OH-terminated α-cristobalite SiO$_{2}$(101) with 4.9 OH nm⁻² as single silanols, reaction O-Si(OEt)3* + N2H4 → O-Si(OEt)2(NHNH2)* + EtOH (co-reactant's ligand exchange; following O-H* + Si(OEt)4 → O-Si(OEt)3* + EtOH; the grafted Si is bonded to one O of the surface), 1.63 nm² cell by RPBE//r2SCAN+rVV10 (remark: r2SCAN+rVV10 missed its lab check on barriers; a higher saddle may lie on the way) → intrinsic activation energy (adsorbed state to transition state) 1.44 eV, transition-state energy relative to the separated reactants 1.17 eV, back-reaction barrier from the surface-bound products 0.82 eV, effective barrier with desorption included (largest climb from any state to a later one along the reaction path) 1.44 eV
(110)-oriented germanium in which every top surface atom carries one F atom, etch step (*Ge)(*GeF)2GeF + H2O(g) → (*Ge)(*GeF)2Ge(OH) + HF(g) (H2O replacing F), 1.36 nm² cell by RPBE//r2SCAN+rVV10 (remark: r2SCAN+rVV10 missed its lab check on barriers) → barrier height ΔE‡ above the adsorbed pre-reaction complex 0.65 eV, transition-state energy relative to the separated reactants 0.54 eV, backward barrier from a reaction intermediate 0.11 eV, effective barrier (largest energy rise from an earlier to a later state along the pathway, including desorption) 0.65 eV
clean Ni(100) surface, etch step CH3Cl(g) → CH3 (on 2 Ni) + Cl (on 4 Ni) (CH3Cl breaking its C-Cl bond), 0.96 nm² cell by rev-vdW-DF2//r2SCAN+rVV10 (remark: not checked against measurements) → barrier height measured from the adsorbed state 0.39 eV, transition-state energy relative to the separated reactants -0.16 eV, activation barrier in the reverse direction 2.01 eV, E$_{a}$,overall (largest rise from any state to a later one) 0.39 eV
bare zinc-blende ZnS(110), etch step *ZnF + HF(g) → *ZnF-F + H (on 1 S) (HF splitting its H-F bond; once the site has reacted with 1 HF), 1.22 nm² cell by r2SCAN+rVV10 (remark: not checked against measurements; a barrierless path may exist; a higher saddle may lie on the way; the saddle covers only a later part of the step) → barrier height measured from the adsorbed state 1.20 eV, transition-state energy relative to the separated reactants -0.12 eV, E$_{a}$,overall (largest rise from any state to a later one) 1.20 eV
4H-SiC(000$\bar{1}$) surface with each topmost C atom terminated by one H atom, etch step H2O2(g) → H2O (near the surface, with no covalent bond to it) + O (on the site's neighbour Si and a further C), with the surface's Si-C parted (the first reaction of H2O2 near the C-Si back bond of (*Si)3CH), 0.98 nm² cell by HSE06-D3(BJ)//r2SCAN+rVV10 (remark: r2SCAN+rVV10 missed its lab check on barriers; a structure isn't fully relaxed; another bond may react more easily; on the hexagonally stacked one of this polytype's two terraces) → barrier height ΔE‡ above the adsorbed pre-reaction complex 2.26 eV, transition-state energy relative to the separated reactants 2.03 eV, backward activation energy E$_{a}$,b 4.24 eV, overall activation barrier ΔE‡ (largest uphill difference between any state and a subsequent one) 2.26 eV
OH/H-terminated Si$_{0.5}$Ge$_{0.5}$(100) (OH on Si and H on Ge in each dimer, alternating sides of the row), etch step (*GeH)(*Si)2Si(OH) + HF(g) + HF(g) → (*GeH)(*Si)SiF(OH) + *SiH + HF(g) (HF breaking the Si-Si back bond, with a second HF as the proton's relay), at the Si that starts bonded to O at 1.66, Si at 2.35, Si at 2.36 and Ge at 2.47 Å, whose 2.35 Å bond breaks, 1.22 nm² cell by HSE06-D3(BJ)//r2SCAN+rVV10 with a ωB97M-V cluster correction (remark: r2SCAN+rVV10 missed its lab check on barriers; one random arrangement of the alloy) → barrier height ΔE‡ above the adsorbed pre-reaction complex 1.70 eV, transition-state energy relative to the separated reactants 0.43 eV, energy barrier for the back reaction from the adsorbed product complex 1.62 eV
otherwise clean GaSb(110) surface, reaction C(CH3)3* → H* + CH2C(CH3)2(g) (β-hydride elimination; the group's β H atom goes to a surface Sb atom that is bonded to its site) at two bonded surface atoms (Ga-C(CH3)3 and bare Sb), 1.58 nm² cell by RPBE//r2SCAN+rVV10 (remark: not checked against measurements; a lower path may exist) → activation energy from the start of the reaction path 1.90 eV, reverse barrier height with respect to the products in their adsorbed state 0.64 eV
otherwise clean InP(111)A with the 2×2 reconstruction, reaction AsH3(g) + Cl* → AsH2* + HCl(g) (exchange with a surface group; the molecule's H atom bonds to the surface group's Cl atom, and the rest of the molecule stays on the surface) at a surface In atom, a neighbouring P bears H, 1.80 nm² cell by rev-vdW-DF2//r2SCAN+rVV10 (remark: not checked against measurements; the barrier may be largely the molecule's release from another site; the saddle may be that of another motion) → ΔE‡ (from the adsorbed state) 1.01 eV, transition-state energy relative to the separated reactants 0.56 eV, reverse barrier height with respect to the products in their adsorbed state 0.09 eV, overall reaction barrier, maximum energy rise from any state to a subsequent state, including product desorption 1.32 eV
otherwise H-terminated C(110) diamond surface, reaction NH2* → NH* + H* (decomposition of an adsorbed fragment; the group's H moves to a surface C atom that is bonded to its site) at two bonded surface atoms (C-NH2 and bare C), 1.07 nm² cell by rev-vdW-DF2//r2SCAN+rVV10 (remark: r2SCAN+rVV10 missed its lab check on barriers) → energy barrier 1.56 eV, barrier ΔE‡ to the back reaction 1.57 eV
Si(110) surface with every top-layer Si atom singly H-terminated, reaction Si-H* + SiH3(NiPr2) → Si-SiH3* + HNiPr2 (ligand exchange on a hydrogen-ended surface), 1.25 nm² cell by r2SCAN+rVV10 (remark: not checked against measurements) → ΔE‡ (from the adsorbed state) 1.08 eV, transition-state energy relative to the separated reactants 0.64 eV, reverse barrier height with respect to the products in their adsorbed state 0.86 eV, overall reaction barrier, maximum energy rise from any state to a subsequent state, including product desorption 1.08 eV
otherwise clean GaP(110), reaction H2(g) + Cl* → H* + HCl(g) (exchange with a surface group; the molecule's H atom bonds to the surface group's Cl atom, and the rest of the molecule stays on the surface) at a surface Ga atom, a neighbouring P bears H, 1.25 nm² cell by HSE06-D3(BJ)//r2SCAN+rVV10 (remark: not checked against measurements; the saddle covers only part of the step) → activation barrier from the start of the path 0.88 eV, transition-state energy relative to the separated reactants 0.72 eV, reverse barrier (from the adsorbed state) 0.90 eV, effective barrier with desorption included (largest climb from any state to a later one along the reaction path) 1.25 eV
bare (010) surface of β-Ga$_{2}$O$_{3}$, etch step CHF3(g) → CF2 (near the surface, with no covalent bond to it) + F (on 2 Ga) + H (on 1 O) (CHF3 breaking its C-F bond), 1.37 nm² cell by RPBE//r2SCAN+rVV10 (remark: not checked against measurements; other bonds change too; the surface is metastable, as it has a lower form) → barrier height ΔE‡ above the adsorbed pre-reaction complex 0.83 eV, transition-state energy relative to the separated reactants 0.84 eV, backward activation energy E$_{a}$,b 0.38 eV